compound, symmetry, case, theory, γ_surf [J/m²]
monoclinic GdMo5O8 (gadolinium molybdenum oxide), "P21/c, no. 14", (110)-oriented surface, DFT (r2SCAN), 2.1
monoclinic CaTi4N6 (calcium titanium nitride), "C2/m, no. 12", (10-1)-oriented surface, DFT (r2SCAN), 0.4
WC-type ZrSe(11-20), -, -, r2SCAN+rVV10, 1.8
NbPt3, P21/m, (001) surface, DFT (r2SCAN), 1.9
orthorhombic Sr-Pd-Ga compound SrPdGa3(110), "Cmcm, no. 63", -, DFT (PBEsol), 1.0
neodymium iridate pyrochlore(111), -, -, DFT (r2SCAN), 1.3
Mg2ZrSn, P4/mmm, (001) surface, DFT (r2SCAN), 1.1
spinel Ti2LiO4(100), "Fd-3m, no. 227", -, DFT (r2SCAN), 1.1